C28H14Cl2N4 (P-1) | r2SCAN+rVV10 shifted to the HSE06 gap | direct absorption edge (α = 10 μm⁻¹) 0.59 eV | α$_{dir}$(589 nm) 26 per μm | ideal solar cell efficiency for a 0.5 μm thick absorber with direct absorption only 6.1 %
V$_{4}$CoPt$_{5}$ (Pmmm) | r2SCAN | main component V$_{zz}$ of the EFG tensor at Co -1.42 ×10²¹ V/m² | quadrupole asymmetry parameter for cobalt 0.76 | Co quadrupolar coupling magnitude 14.4 MHz | highest nuclear quadrupole resonance frequency of cobalt 2.90 MHz
BaGa(BO$_{3}$)F$_{2}$ (P6$_{3}$/m), Si$_{B}$, in the growth limit that most favours this defect | r2SCAN with HSE06 band edges | defect formation energy E^f for a mid-gap Fermi level 0.46 eV
Rb$_{5}$Re$_{2}$N$_{6}$ (C2/c) | r2SCAN | cell volume per atom 23.5 Å3/atom
Ba2Ca2Sb2S (I4/mmm) | r2SCAN + spin-orbit coupling (remark: The undoped crystal's own electrons and holes change the coefficient by 10 μV/K or more up to 10¹⁸ per cm³ at 900 K, and the second set's often at heavier doping and lower temperature too. Those values hang on the gap, and on giving electrons and holes the same relaxation time. r2SCAN usually makes a gap too narrow. HSE06 gives these bands a gap of 0.88 eV) | electrical conductivity per relaxation time σ/τ of the undoped material at room temperature 1.9e-06 ×10¹⁸ per Ω m s
La3AsS6 (Cmc21) | r2SCAN + spin-orbit coupling | electrical conductivity per relaxation time σ/τ of the undoped material at 900 K 1.6e-05 ×10¹⁸ per Ω m s
SrAu2ZnIn (I-4m2) | r2SCAN | main component V$_{zz}$ of the EFG tensor at Au -15.4 ×10²¹ V/m² | quadrupole asymmetry parameter for gold 0.69
K$_{2}$Co(CO$_{3}$)$_{2}$·4H$_{2}$O (P2$_{1}$/c), at T = 300 K | r2SCAN+U+rVV10 | % of heat-carrying phonon scattering from 4ph processes 12 | percentage of κ$_{lat}$ carried by phonon coherences 43